Calculated properties

intermetallic Ru₃Ni₂Al₅ [P2/m], Mn-for-Ru substitution (MnRu) (site 2 of 2), 16.7% Mn doping by TPSS => electronic density of states near the Fermi level (within about 0.4 eV) 0.365 states/eV per atom, spin polarization near the Fermi level -22.56 %, net spin magnetization integrated over the cell 2.625 μ_B, highest spin moment of any atom 2.456 μ_B
Mo₃GeSi₅(110) slab [Imm2], t_film = 12.2 Å by MACE-MPA-0 (machine-learned potential) => E_surf 2.4 J/m2
Fe₁₂B₅Si [Immm], neutral B on the Fe site (BFe) (14-fold site), 36-site supercell by PBEsol => electronic density of states near the Fermi level (within about 0.4 eV) 1.014 states/eV per atom, spin polarization near the Fermi level -1.71 %, net spin magnetization integrated over the cell 5.9 μ_B, highest spin moment of any atom 0.924 μ_B
W₂NiB₂ (tungsten nickel boride) [Immm], (010)-oriented surface, t_film = 6.8 Å by HSE12s => calculated Eg 0.0 eV
intermetallic Sc₅Au₄In(101) slab [P4/mmm], t_film = 9.9 Å by PET-OMat-S (machine-learned potential) => E_surf 1.2 J/m2
La₃BiSe₂ (lanthanum bismuth selenide) [P-3m1] by PBEsol => min. optical phonon freq. at Γ (imag. as negative) 74.35 1/cm
MgVO₃ (magnesium vanadium oxide) [Cmcm], Ca-for-Mg substitution (Ca_Mg), 1 out of 6 by r2SCAN+rVV10 => calculated HOMO-LUMO gap 1.664 eV
V₅S₄ (vanadium sulfide) [I4/m] by PBEsol => electronic density of states near the Fermi level (within about 0.4 eV) 0.613 states/eV per atom
ScZn2 [P6/mmm], (11-20) surface, 10.7 Å film by HSE06 => calculated Eg 0.0 eV
intermetallic BaCaAu₁₀ [Pmmm], neutral missing Au atom (VAu) (site 2 of 5), relative to the pure elements, supercell of 24 atoms by mBEEF (remark: doubtful: it includes the strain energy of another functional's geometry) => formation energy 0.8 eV
LiAg3I4 [I-42m], neutral Li interstitial, 32-atom cell, from the pure elements by HSE06 (remark: doubtful: it includes the strain energy of another functional's geometry) => formation energy 0.8 eV
intermetallic BaSr₃Cu₂ [C2/m] by r2SCAN => minimum distance between any two atoms 2.464 Å